DFT results

H3PSe4 [Cm] was studied in r²SCAN+D3(BJ) (remark: doubtful), where its volume equals 22.6 Å³/atom.

Within DFT-HSE06, ScInS3 [P2/m] is found to have a volume of 28.8 Å³/atom.